Q: What does r2SCAN meta-GGA give for tetragonal Mg4Cu [I4/m, #87]?
A: The volume is 19 Å³ per atom.

Task: estimate the r2SCAN meta-GGA result for Nb2S [C2/m].
Answer: density 6.83 g/cm³, energy above competing phases 16 meV/atom, cohesive energy 6.05 eV/atom and states at Fermi level 0.55 per eV per atom